Within r2SCAN+rVV10, Fm-3m Au(110) on Pmn21 AgCu2PS4(010) (remark: this method failed a lab check: work of separation) is found to have an interface separation energy of 0.975 J m⁻². Within r2SCAN+rVV10, Fm-3m MgO(100) on P4/nmm LaSF(001) is found to have an interface separation energy of 0.373 J m⁻², a d_min (film–substrate) of 2.93 Å and an interface dipole of -0.0758 eV. Within r2SCAN+rVV10, the P-6m2 molybdenum phosphide (10-10)/Fm-3m sodium oxide (111) interface (remark: this method failed a lab check: work of separation) is found to have an interface separation energy of 0.575 J m⁻². Within r2SCAN+rVV10, the P63/mmc scandium monotelluride (10-10)/R-3m bismuth selenide (0001) interface (remark: this method failed a lab check: work of separation) is found to have an interface separation energy of 0.303 J m⁻². Within r2SCAN+rVV10, the P63/mcm Ta5N6(10-10)/P63/m Ti3Se4(10-10) interface is found to have an interface separation energy of 2.94 J m⁻², a d_min (film–substrate) of 1.96 Å and a work function difference (Ta5N6 minus Ti3Se4) of -0.517 eV. the Pbca palladium disulfide (001)/Cmc21 Ca3Ti2O7(100) interface was studied in r2SCAN+rVV10, where its interface separation energy equals 0.537 J m⁻², its d_min (film–substrate) equals 2.98 Å and its interface dipole equals 0.466 eV. P63/mmc Ti2AlN(10-10) on Pnma GeS(100) was studied in r2SCAN+rVV10 (remark: this method failed a lab check: work of separation), where its interface separation energy equals 1.21 J m⁻². Within r2SCAN+rVV10, the P63/mmc erbium(10-10)/P63mc molybdenum mononitride (10-10) interface is found to have an interface separation energy of 3.79 J m⁻², a d_min (film–substrate) of 2.15 Å and a work function difference (Er minus MoN) of -0.848 eV. the Pm-3m SmRh(100)/Fm-3m potassium iodide (100) interface was studied in r2SCAN+rVV10 (remark: this method failed a lab check: work of separation), where its interface separation energy equals 0.811 J m⁻². Fm-3m TmN(100) on Pnna GeAsSe(001) was studied in r2SCAN+rVV10, where its interface separation energy equals 0.491 J m⁻², its d_min (film–substrate) equals 2.97 Å and its interface dipole equals -0.630 eV. the Fm-3m titanium nitride (100)/P4/nmm thorium oxytelluride (001) interface was studied in r2SCAN+rVV10 (remark: this method failed a lab check: work of separation), where its interface separation energy equals 0.771 J m⁻². Within r2SCAN+rVV10, the Pnma molybdenum trioxide (100)/P63/mmc Zr2N2S(0001) interface is found to have an interface separation energy of 0.435 J m⁻², a d_min (film–substrate) of 2.26 Å and an interface dipole of 1.46 eV. the Ccce AuSn4(010)/Pnma bismuth trifluoride (010) interface was studied in r2SCAN+rVV10 (remark: this method failed a lab check: work of separation), where its interface separation energy equals 0.304 J m⁻². Within r2SCAN+rVV10, P4/nmm LaOF(001) on Fm-3m CaS(100) is found to have an interface separation energy of 1.43 J m⁻², a d_min (film–substrate) of 2.19 Å and an interface dipole of 1.18 eV. Within r2SCAN+rVV10, I-4 Zr3Te(100) on Fd-3m LaNi2(100) is found to have an interface separation energy of 2.83 J m⁻², a d_min (film–substrate) of 2.35 Å and a work function difference (Zr3Te minus LaNi2) of -0.198 eV. Cu(001) on VC(001) (rock salt structure) was studied in r2SCAN+rVV10, where its work of interfacial separation per unit area equals 2.45 J m⁻², its work of adhesion (capped at twice the metal surface energy) equals 2.45 J m⁻², its equilibrium contact angle equals 77.8 degrees and its separation between the metal and substrate slabs equals 1.98 Å. Within r2SCAN+rVV10, the I4/mmm barium peroxide (001)/F-43m indium phosphide (100) interface is found to have an interface separation energy of 0.478 J m⁻², a d_min (film–substrate) of 2.43 Å and an interface dipole of -0.985 eV. Within r2SCAN+rVV10, the P63/mmc AuSn(10-11)/C2/m Nb6C5(110) interface is found to have an interface separation energy of 2.50 J m⁻², a d_min (film–substrate) of 2.31 Å and a work function difference (AuSn minus Nb6C5) of 1.23 eV. the I4/mmm neodymium oxytelluride (101)/P-3m1 lanthanum oxide (01-11) interface was studied in r2SCAN+rVV10, where its interface separation energy equals 1.21 J m⁻², its d_min (film–substrate) equals 2.39 Å and its interface dipole equals -0.0525 eV. Within r2SCAN+rVV10, the Fd-3m YNi2(111)/C2/m Ga4GeO8(20-1) interface (remark: this method failed a lab check: work of separation) is found to have an interface separation energy of 2.35 J m⁻². Within r2SCAN+rVV10, Fd-3m LaRh2(110) on Fm-3m Al(110), fit 3 is found to have an interface separation energy of 3.94 J m⁻², a d_min (film–substrate) of 2.36 Å and a work function difference (LaRh2 minus Al) of -0.324 eV. Within r2SCAN+rVV10, P6/mmm NdGa2(10-11) on I-42d ZnCN2(100) (remark: this method failed a lab check: work of separation) is found to have an interface separation energy of 0.812 J m⁻². the R3m potassium nitrate (11-20)/Fm-3m lead telluride (111) interface, coincidence cell 2 was studied in r2SCAN+rVV10, where its interface separation energy equals 0.182 J m⁻², its d_min (film–substrate) equals 2.94 Å and its interface dipole equals -0.380 eV. Sb(0001) on V2C(110) (ζ-Fe2N structure) was studied in r2SCAN+rVV10, where its work of interfacial separation per unit area equals 2.57 J m⁻², its work of adhesion (capped at twice the metal surface energy) equals 0.601 J m⁻², its equilibrium contact angle equals 0 degrees and its separation between the metal and substrate slabs equals 1.29 Å.